Computed values

According to PBEsol on r2SCAN geometries, dissolved Ti in ZrC [Fm-3m] (rich limits set by the pure elements or spontaneous vacancies, ignoring other compounds) (remark: the same calculation in r2SCAN missed its lab check; this route is in doubt) has an equilibrium activation energy of diffusion by Zr vacancies, from its most stable site (Zr-rich) of 12.06 eV and an equilibrium activation energy of diffusion by Zr vacancies, from its most stable site (C-rich) of 11.09 eV.